Task: estimate the r2SCAN+rVV10 result for a hexagonal titanium diboride (0001)/tetragonal calcium molybdate (001) stack, coincidence cell 2.
Answer: shortest distance across 1.87 Å and interface dipole 0.671 eV

Q: What does r2SCAN+rVV10 give for a fcc cobalt(111)/rhombohedral GST124(0001) stack?
A: The shortest distance across is 2.63 Å and the interface dipole is 0.941 eV.

Task: estimate the r2SCAN+rVV10 result for a cubic hafnium nitride (100)/tetragonal Cs2HgO2(001) stack, coincidence cell 2.
Answer: shortest distance across 1.82 Å and interface dipole 0.524 eV

Task: estimate the r2SCAN+rVV10 result for a 1T-PtTe2(0001)/monoclinic germanium disulfide (001) stack.
Answer: shortest distance across 3.45 Å and interface dipole -0.0194 eV

Task: estimate the r2SCAN+rVV10 result for a B2 HoRh(110)/cubic sodium chloride (110) stack.
Answer: shortest distance across 2.75 Å and interface dipole 1.28 eV

Q: What does r2SCAN+rVV10 give for a cubic boron arsenide (110)/cubic gallium arsenide (100) stack, coincidence cell 2?
A: The shortest distance across is 2.03 Å and the interface dipole is -0.125 eV.

Task: estimate the r2SCAN+rVV10 result for Fm-3m LaTe(100) on Fm-3m SnTe(110), fit 3.
Answer: shortest distance across 3.18 Å and interface dipole -1.57 eV

Task: estimate the r2SCAN+rVV10 result for a bcc tantalum(110)/trigonal tellurium(10-10) stack.
Answer: shortest distance across 2.67 Å and interface dipole 0.278 eV

Task: estimate the r2SCAN+rVV10 result for R32 Ni3S2(10-11) on R-3m CaCN2(01-12).
Answer: shortest distance across 1.98 Å and interface dipole 1.13 eV

Q: What does r2SCAN+rVV10 give for I4/mcm V5Si3(110) on I222 Ag2BaSnS4(001)?
A: The shortest distance across is 2.29 Å and the interface dipole is -0.913 eV.

Task: estimate the r2SCAN+rVV10 result for Im-3m Ta(110) on R-3m Ba3V2O8(01-12).
Answer: shortest distance across 2.02 Å and interface dipole 2.63 eV

Task: estimate the r2SCAN+rVV10 result for an anti-ThCr2Si2-type Gd2BiO2(001)/cubic zinc selenide (110) stack.
Answer: shortest distance across 3.10 Å and interface dipole 0.155 eV

Task: estimate the r2SCAN+rVV10 result for a bcc tantalum(110)/monoclinic bismuth scandate (010) stack.
Answer: shortest distance across 2.03 Å and interface dipole 1.22 eV

Q: What does r2SCAN+rVV10 give for a fcc palladium(111)/tetragonal cadmium diarsenide (100) stack, coincidence cell 2?
A: The shortest distance across is 2.32 Å and the interface dipole is 1.72 eV.

Q: What does r2SCAN+rVV10 give for a tetragonal iron platinum (101)/hexagonal molybdenum disulfide (0001) stack?
A: The shortest distance across is 2.36 Å and the interface dipole is 0.0833 eV.

Task: estimate the r2SCAN+rVV10 result for an orthorhombic iridium monosilicide (010)/orthorhombic aluminum tetraoxycarbide (010) stack.
Answer: shortest distance across 1.63 Å and interface dipole 0.116 eV

Q: What does r2SCAN+rVV10 give for a hexagonal samarium(0001)/hexagonal molybdenum diselenide (0001) stack?
A: The shortest distance across is 2.87 Å and the interface dipole is -1.17 eV.

Q: What does r2SCAN+rVV10 give for Pm-3m Sc3InN(100) on I4/mcm Ba3SiO5(001)?
A: The shortest distance across is 1.88 Å and the interface dipole is 3.37 eV.

Q: What does r2SCAN+rVV10 give for P6/mmm FeSn(10-10) on Fm-3m Xe(100)?
A: The shortest distance across is 3.65 Å and the interface dipole is 0.409 eV.

Q: What does r2SCAN+rVV10 give for a cubic barium oxide (100)/cubic silicon(100) stack, coincidence cell 2?
A: The shortest distance across is 1.65 Å and the interface dipole is -2.73 eV.

Q: What does r2SCAN+rVV10 give for P4/mbm V3B2(100) on Fm-3m SnF3(110)?
A: The shortest distance across is 1.85 Å and the interface dipole is -1.19 eV.

Task: estimate the r2SCAN+rVV10 result for a trigonal tantalum hemicarbide (0001)/cubic lithium antimonide (111) stack.
Answer: shortest distance across 2.78 Å and interface dipole 2.94 eV

Q: What does r2SCAN+rVV10 give for P42/mnm MoO2(100) on I41/amd Mg2NF(100)?
A: The shortest distance across is 1.74 Å and the interface dipole is 2.65 eV.

Q: What does r2SCAN+rVV10 give for a cubic titanium nitride (100)/hexagonal aluminum nitride (10-10) stack?
A: The shortest distance across is 1.97 Å and the interface dipole is -0.856 eV.